* GaP [P-6m2], at p = 1.5 GPa: GFN1-xTB (tight binding) ΔH relative to P63/mmc -9.190 meV per atom